According to HSE06, TaCo2P2 (P-3m1) has a N(E) within ~0.4 eV of E$_F$ of 0.351 states/eV per atom.
According to r2SCAN, Al substituting for Pd (4-fold site) in hexagonal Pd2Ge (P-62m) (8.33% Al) has a N(E) within ~0.4 eV of E$_F$ of 0.274 states/eV per atom.
At the HSE06 level, a neutral scandium-on-cobalt antisite defect in ScRh$_2$CoB (P4/mmm) (supercell size: 30 atoms) shows a N(E) within ~0.4 eV of E$_F$ of 0.234 states/eV per atom, a spin polarization ratio near the Fermi energy of -3.35 %, a net spin magnetic moment per cell of 7.346 Bohr magnetons and a largest local magnetic moment (spin contribution) of 1.710 Bohr magnetons.
At the PBEsol level, Nb2Ni9Cu (P4/mmm) shows a N(E) within ~0.4 eV of E$_F$ of 0.689 states/eV per atom.
According to r2SCAN, carbon on the boron site in Mo$_2$FeB$_2$ (P4/mbm) (1/12 substitution) has a N(E) within ~0.4 eV of E$_F$ of 0.486 states/eV per atom, a spin polarization ratio near the Fermi energy of 3.77 %, a net spin magnetic moment per cell of 14.26 Bohr magnetons and a largest local magnetic moment (spin contribution) of 2.238 Bohr magnetons.
At the r2SCAN level, cadmium on the indium site in Pt$_7$In (Fm$\bar{3}$m) (1/8 substitution) shows a N(E) within ~0.4 eV of E$_F$ of 1.099 states/eV per atom.
According to PBEsol, magnesium on the tin site in BaAg$_2$GaSn (P4/nmm) (12.5% Mg-doped) has a N(E) within ~0.4 eV of E$_F$ of 0.516 states/eV per atom.
At the PBEsol+SOC level, hafnium on the uranium site in UIr$_2$Si$_2$ (I4/mmm) (1/6 substitution) shows a N(E) within ~0.4 eV of E$_F$ of 1.078 states/eV per atom, a net spin magnetic moment per cell of 1.825 Bohr magnetons, a largest local magnetic moment (spin contribution) of 1.310 Bohr magnetons and a largest magnitude of the atomic orbital moment μ$_L$ of 1.775 Bohr magnetons.
At the HISS level, Ni$_2$ZnSn$_3$Pb (Cm) shows a N(E) within ~0.4 eV of E$_F$ of 0.291 states/eV per atom and a mixing energy relative to Ni$_2$ZnSn$_4$ and Ni$_2$ZnPb$_4$ in the R$\bar{3}$m structure of 12.44 meV per atom.
At the LDA+SOC level, nickel on the copper site (site 4 of 4) in CoCu (P3m1) (25% Ni-doped) shows a N(E) within ~0.4 eV of E$_F$ of 0.970 states/eV per atom, a net spin magnetic moment per cell of 6.175 Bohr magnetons, a largest local magnetic moment (spin contribution) of 1.578 Bohr magnetons and a largest magnitude of the atomic orbital moment μ$_L$ of 0.075 Bohr magnetons.
At the r2SCAN+SOC level, cadmium on the magnesium site (site 2 of 3) in Mg$_6$LaCu$_2$ (P4/mmm) (1/24 substitution) shows a N(E) within ~0.4 eV of E$_F$ of 0.500 states/eV per atom.
At the LDA level, Ta$_2$V$_3$W (R$\bar{3}$m) shows a N(E) within ~0.4 eV of E$_F$ of 0.810 states/eV per atom.
According to r2SCAN+rVV10, a neutral missing iridium atom (13-fold site) in CrIr$_2$ (P$\bar{6}$2m) (supercell size: 27 atoms) has a N(E) within ~0.4 eV of E$_F$ of 0.937 states/eV per atom.
At the v2-sregTM level, Ir substituting for Co (next to 5 Si and 3 V) in VCo2Si3 (R3m) (1 in 8) shows a N(E) within ~0.4 eV of E$_F$ of 0.508 states/eV per atom.
According to HSE06, a neutral missing indium atom in InSn$_3$Te$_4$ (P4/mmm) (supercell size: 32 atoms) has a N(E) within ~0.4 eV of E$_F$ of 0.198 states/eV per atom.
According to LAK, a neutral In vacancy in Sc3In (Pm-3m) (32-atom cell) has a N(E) within ~0.4 eV of E$_F$ of 1.457 states/eV per atom.